DFT results

ScFeC2 (P4/nmm, No. 129) | r2SCAN+rVV10 | calculated E_gap: 0.0 eV
ScPt5P (P4/mmm, No. 123), Sc_Pt^0 (11-fold site), 28-atom supercell, elemental reference states | DFT (r2SCAN) | defect formation enthalpy ΔHf: -0.5 eV
Zr3SSe4Te (P3m1, No. 156), Te_Se^0 (site 3 of 4), calculated in a cell of 36 atoms | HSE06+D3(BJ) | average DOS within approximately ±0.4 eV of the Fermi level: 0.106 states/eV per atom
(11-20) NiAgCu2 surface (R3m, No. 160), t_film = 5.3 Å | DFT-PBEsol | magnetization M: 0.1 μB per atom
(111) CmO2 surface (Fm-3m, No. 225), t_film = 9.3 Å | PBEsol+SOC | magnetization M: 1.9 μB per atom
GaAl2BAs4 (Pmm2, No. 25), As_Al^0, calculated in a cell of 64 atoms | DFT (r2SCAN) | net spin magnetization integrated over the cell: 0.000 μ_B | highest spin moment of any atom: 0.000 μ_B
(100) Ag2GeTe3 surface (Imm2, No. 44), t_film = 8.9 Å | MS0 | calculated E_gap: 0.5 eV; vs measured: bulk Ag2GeTe3 (phase not stated): band gap 0.25 eV (electrical)
In2PbCl2Br2 (P-1), Sn substituting for Pb, 1 in 5 | PET-OMAD-S (machine-learned potential) (remark: doubtful: it includes the strain energy of another functional's geometry) | ΔE_sub: 0.4 eV
Bi3Se4 (R-3m, No. 166), Br_Se (6-fold site), 1 out of 16 | HISS | average DOS within approximately ±0.4 eV of the Fermi level: 0.351 states/eV per atom
(10-10) FeCo3Pd2 surface (P-3m1, No. 164), t_film = 4.5 Å | hybrid DFT (HSE06) | average DOS within approximately ±0.2 eV of the Fermi level: 0.363 states/eV per atom | spin polarisation near the Fermi level: -40.26 % | highest spin moment of any atom: 3.290 μ_B
In4AsNSb2 (Pm, No. 6) | DFT (r2SCAN) | Hill-averaged shear modulus GH: 23.95 GPa | Hill-averaged Young's modulus: 62.98 GPa | alloy formation enthalpy from the Pmc21 parent compounds In2AsSb and In2NSb: 45.58 meV atom⁻¹ | polycrystalline Poisson's ratio ν (Hill average): 0.315 | empirical Vickers hardness estimate: 3.617 GPa | polycrystalline P-wave velocity: 3.862 km s⁻¹
BaSbAs (P3m1, No. 156), Si_As, 1 out of 9 | DFT (r2SCAN) | average DOS within approximately ±0.4 eV of the Fermi level: 0.339 states/eV per atom
Sc2HfRu3 (P4/mmm), (101) surface, 12.1 Å film | HSE12 | average DOS within approximately ±0.2 eV of the Fermi level: 0.330 states/eV per atom
NdSeF (P4/nmm), (100) surface, 4.0 Å film | DFT-PBEsol | highest spin moment of any atom: 2.982 μ_B
ZnTe, Pt_Zn, 1 out of 16 | DFT (r2SCAN) | a-axis lattice constant: 6.106 Å | average nearest-neighbor distance at the 4-coordinate dopant site: 2.620 Å | per-atom volume change ΔV/V0: -0.392 %
Ti3VC2P2 (P3m1, No. 156) | MGGAC | average DOS within approximately ±0.2 eV of the Fermi level: 0.431 states/eV per atom